DFT results

Ti at the Σ13 (510)[001] symmetric tilt grain boundary in fcc Al, substituting for Al 2.1 Å from the boundary plane, one solute atom per 1.22 nm² by r²SCAN (remark: this method missed its lab check; may depend on the cell's size) → solute segregation energy, referenced to a substitutional site in bulk Al (negative values favour segregation) 0.12 eV